First-principles data

Compound	System	Method	Remark	Result
amorphous oxide of In and Zn in the atomic ratio 1:3	Zn atom (bonded to 4 O; 3.99 Å from the defect) at an O vacancy (charge 0; the missing O was bonded to 2 In and 1 Zn; nearest metals In at 2.0 Å, In at 2.1 Å, Zn at 2.6 Å, Zn at 2.8 Å and Zn at 3.4 Å)	r2SCAN meta-GGA	such values missed their lab check; a learned potential made the glass; it may ionize in a larger cell	⁶⁷Zn quadrupole coupling constant (C_Q) 20.0 MHz; EFG asymmetry parameter η 0.22
amorphous oxide of Ga and Zn in the atomic ratio 1:5	Zn atom (with a share of the trapped electrons; neighbours O at 2.03, 2.05 and 2.05 Å; nearest metal Zn at 2.54 Å; 1.27 Å from the defect) at an O vacancy (charge 0; the missing O was bonded to 4 Zn; nearest metals Zn at 1.3 Å, Zn at 1.7 Å, Zn at 1.8 Å, Zn at 2.9 Å and Zn at 3.5 Å)	r2SCAN meta-GGA	such values missed their lab check; a learned potential made the glass	⁶⁷Zn quadrupole coupling constant (C_Q) 15.7 MHz; EFG asymmetry parameter η 0.51
non-crystalline In–Ga–Zn oxide with [In]:[Ga]:[Zn] = 2:1:3	Zn atom (bonded to 4 O at 1.97 to 2.06 Å), defect-free, quenched sample 4	r2SCAN with semicore states	such values missed their lab check; a learned potential made the glass	⁶⁷Zn quadrupole coupling constant (C_Q) -11.2 MHz
non-crystalline In–Ga–Zn oxide with [In]:[Ga]:[Zn] = 1:1:4	Zn atom (bonded to 4 O; to 5 O without the defect; 2.27 Å from the defect) at an O vacancy holding one H (charge -1; as H on metal; the missing O was bonded to 2 Ga and 2 Zn; nearest metals Zn at 1.3 Å, Ga at 1.9 Å, Ga at 2.4 Å, Zn at 2.5 Å and Zn at 2.9 Å)	LAK on r2SCAN geometries	such values missed their lab check; a learned potential made the glass; metals trap two of the electrons, and in HSE06 such forms are almost never as stable as charge +1	⁶⁷Zn quadrupole coupling constant (C_Q) 14.3 MHz